{"formula": "hexagonal ordered Mo0.5W0.5PI", "sg": "P-6m2", "case": "under 4 GPa", "xc": "PBEsol", "average DOS within approximately ±0.2 eV of the Fermi level [states/eV per atom]": 0.552}
{"formula": "orthorhombic GaSc5N6", "sg": "Amm2", "xc": "r2SCAN", "cell volume per atom [A^3/atom]": 13}
{"formula": "tetragonal K2La2V3O10", "sg": "I4/mmm", "xc": "PBE+U", "enthalpy of formation [eV/atom]": -2.9}
{"formula": "Pt2Ga3", "sg": "P-3m1", "case": "on the lattice of Pt2Al3", "xc": "PBEsol", "mean nearest-neighbor separation [Å]": 2.503, "average distance from the Ga site to its first coordination shell [Å]": 2.747}
{"formula": "half-Heusler TiCoSb", "xc": "PBE", "incompressibility [GPa]": 142}
{"formula": "orthorhombic ordered Ge0.5Si0.5O2", "sg": "C2221", "case": "uniaxially strained by -1% along [001]", "xc": "PET-OMat-S (machine-learned potential)", "energy relative to the unstrained structure [meV/atom]": 0.203, "tension-positive uniaxial stress [GPa]": -0.409}
{"formula": "orthorhombic TiSiO4", "sg": "Cmmm", "xc": "PBE", "incompressibility [GPa]": 236}
{"formula": "trigonal Cu2GaScO4", "sg": "P-3m1", "xc": "PBEsol", "arithmetic mean of the Voigt and Reuss shear moduli [GPa]": 50.14, "Hill Young's modulus E_H [GPa]": 135.7, "elastic stiffness c11 [GPa]": 215.6, "elastic stiffness c12 [GPa]": 80.62, "elastic stiffness c13 [GPa]": 108.9}
{"formula": "NbRe3", "sg": "Cmmm", "xc": "r2SCAN", "enthalpy of formation [eV/atom]": 0.1}
{"formula": "trigonal PtSb2", "sg": "P-3m1", "xc": "PBEsol", "average DOS within approximately ±0.4 eV of the Fermi level [states/eV per atom]": 0.484}
{"formula": "InAl2AsSb2", "sg": "Cm", "xc": "r2SCAN+D4", "enthalpy of formation [eV/atom]": -0.3}
{"formula": "trigonal ordered Cd0.5Hg0.5Te", "sg": "P3m1", "case": "under 2 GPa", "xc": "PBEsol", "cell volume per atom [A^3/atom]": 33}